First-principles data

PBEsol gives WGe2 (Fddd) (on the lattice of TiGe2) an average DOS within approximately ±0.2 eV of the Fermi level of 0.416 states/eV per atom.

PBEsol predicts that CuNi3 (I4/mmm) has an average DOS within approximately ±0.2 eV of the Fermi level of 1.260 states/eV per atom, a spin polarisation near the Fermi level of -64.75 % and a maximum spin magnetic moment on a single atom of 0.521 μ_B.